DFT results

formula & space group & theory & remark & highest Γ-point phonon frequency [cm⁻¹] \\
\hline
CoPt$_2$Al$_5$ & I4/mmm & EAM (force field) & without LO-TO splitting & 309 \\
Au$_4$CuGa & Cmmm & DFT-HSE06 & doubtful: it relaxed to a cell whose proportions differ from the given one's by over 8%; without LO-TO splitting & 168 \\
LaInMgTeSe$_2$ & Pm & PET-OMAD-S (machine-learned potential) & without LO-TO splitting & 299 \\
CdHgSTe & P3m1 & DFT (LDA) & without LO-TO splitting & 253 \\
calcium pyroantimonate & P2$_1$ & MACE-MPA-0 (machine-learned potential) & without LO-TO splitting & 747 \\
Mg3RuPd2Si3 & P-62m & PET-OMAD-S (machine-learned potential) & without LO-TO splitting & 375 \\
NiGa$_2$ & P4/mmm & DFT-PBEsol & without LO-TO splitting & 278 \\
Mn$_2$Co$_3$Sn & P$\bar{3}$m1 & MACE-MPA-0 (machine-learned potential) & without LO-TO splitting & 254 \\
Pd$_3$Ag$_2$Cu$_2$ & C2/m & DFT-PBEsol & without LO-TO splitting & 216 \\
W3Co2Cu3 & P-62m & MACE-MPA-0 (machine-learned potential) & without LO-TO splitting & 216 \\
MoV$_2$N & P4/nmm & DFT-HSE06 & without LO-TO splitting & 582 \\
SrLa$_2$SnO$_6$ & R$\bar{3}$ & DFT-PBEsol & without LO-TO splitting & 604 \\